Computed values

Formula; Symmetry; Method; Mean distance from the Li site to its 4 nearest neighbours [Å]
YLiS₂; P2/m; DFT (r2SCAN); 2.519